AgI4 in C2/m by r2SCAN+D3(BJ) -> mean distance from the I site to its 2 nearest neighbours 2.853 Å
NaO2I in C2/c by DFT-PBEsol -> mean distance from the I site to its 2 nearest neighbours 1.900 Å